Crystal  Space group  System  Theory  Remark  Result
hydroxylated monoclinic ZrO<sub>2</sub>(-111) surface (4.5 bridging OH/nm²)  -  surface O atom (bonded to H and Zr; accepting an H bond from O; 0.3 Å above the adsorbate-free surface's top heavy atom) beside intact adsorbed H2O, coverage 0.75 per nm²  r2SCAN on r2SCAN+rVV10 geometries  a bond of the surface opens  Bader charge of O (ground state) -1.29 e; Bader charge of O (with the core hole, counting its charge) -0.80 e
monoclinic hafnium oxide  P2<sub>1</sub>/c, No. 14  Cd incorporated on the Hf sublattice (Cd<sub>Hf</sub>), charge 0, atom: O with 1 O at 1.49 Å and 2 Hf at 2.11 to 2.28 Å, 3.0 Å from the defect  r2SCAN  -  Bader charge of O (ground state) -0.70 e; change in the Bader charge of O (from the perfect crystal) 0.59 e
HfZrO<sub>4</sub> (HZO)  Pc, No. 7  Ti-Y pair (Ti<sub>Hf</sub>–Y<sub>Zr</sub>), polar orthorhombic phase, Hf and Zr in alternate (001) planes, charge -1  r2SCAN  -  Bader charge of O (mean over 2 atoms 3.1 Å from the defect's centre) -1.33 e; Bader charge of O (one atom 3.3 Å from the defect's centre) -1.33 e; Bader charge of O (one atom 3.5 Å from the defect's centre) -1.34 e; Bader charge of O (one atom 3.7 Å from the defect's centre) -1.35 e; Bader charge of O (one atom 3.8 Å from the defect's centre) -1.32 e; Bader charge of O (one atom 3.9 Å from the defect's centre) -1.31 e
monoclinic gallium oxide  -  Al-Mg pair (Al<sub>Ga</sub>–Mg<sub>Ga</sub>), charge -1, on the Ga site with 6 O at 1.94 to 2.08 Å, atom: O with 1 Ga at 1.81 Å, 1 Al at 1.83 Å and 1 Mg at 2.03 Å, 1.8 Å from the defect  r2SCAN  -  Bader charge of O (ground state) -1.46 e; change in the Bader charge of O (from the perfect crystal) -0.16 e
fluorinated anatase TiO<sub>2</sub>(101), with 5.2 terminal F and 5.2 bridging F per nm²  -  O atom (bonded to C, and to Ti of the surface) of intact adsorbed HCOOH, coverage 0.86 per nm²  r2SCAN on r2SCAN+rVV10 geometries  -  Bader charge of O (ground state) -1.20 e; Bader charge of O (with the core hole, counting its charge) -0.71 e; adsorbate's gain of Bader electrons with the core hole (which overstates the charge transfer) 0.19
SiO<sub>2</sub>(101) (α-cristobalite) with 4.9 Si-H per nm²  -  O atom (in C2H5O2; bonded to H and C; donating an H bond to O) of reacted acetic acid (turned into C2H5O2 (with H from the slab, on Si)), coverage 0.61 per nm²  r2SCAN on r2SCAN+rVV10 geometries  other products may be lower  Bader charge of O (ground state) -1.21 e; Bader charge of O (with the core hole, counting its charge) -0.73 e; adsorbate's gain of Bader electrons with the core hole (which overstates the charge transfer) 0.10
cubic yttrium oxide  -  Al-Zr pair (Al<sub>Y</sub>–Zr<sub>Y</sub>), charge -1, on the Y site with 6 O at 2.25 to 2.33 Å  r2SCAN  -  Bader charge of O (one atom 1.1 Å from the defect's centre) -1.55 e; Bader charge of O (one atom 2.0 Å from the defect's centre) -1.38 e; Bader charge of O (one atom 2.4 Å from the defect's centre) -1.59 e; Bader charge of O (one atom 2.8 Å from the defect's centre) -1.58 e; Bader charge of Y (one atom 3.1 Å from the defect's centre) 2.11 e; Bader charge of O (one atom 3.1 Å from the defect's centre) -1.42 e